Simulation summary

a free-standing (201) film of 7 cation layers cut from antipolar orthorhombic (Pbca) ZrO2, indexed on a 10.1 × 5.3 × 5.1 Å cell, bare by r2SCAN+rVV10 (remark: not checked against measurements) -> mean bond length of O bound to 2 cations (at the surface) 2.06 Å, mean Bader charge of O bound to 2 cations (at the surface) -1.33 e, mean bond length of O bound to 3 cations (at the surface) 2.14 Å, mean Bader charge of O bound to 3 cations (at the surface) -1.32 e
a free-standing (011) film of 12 cation layers cut from monoclinic (P21/c) Hf0.5Zr0.5O2, Hf and Zr in alternate planes, bare by r2SCAN+rVV10 (remark: not checked against measurements) -> mean bond length of O bound to 2 cations (at the surface) 1.98 Å, mean Bader charge of O bound to 2 cations (at the surface) -1.21 e, mean bond length of O bound to 3 cations (at the surface) 2.12 Å, mean Bader charge of O bound to 3 cations (at the surface) -1.32 e
free-standing (011) slab of monoclinic (P21/c) HfO2 with 16 cation layers, without adsorbed species by r2SCAN+rVV10 (remark: not checked against measurements) -> mean bond length of O bound to 2 cations (at the surface) 1.97 Å, mean Bader charge of O bound to 2 cations (at the surface) -1.22 e, mean bond length of O bound to 3 cations (at the surface) 2.12 Å, mean Bader charge of O bound to 3 cations (at the surface) -1.32 e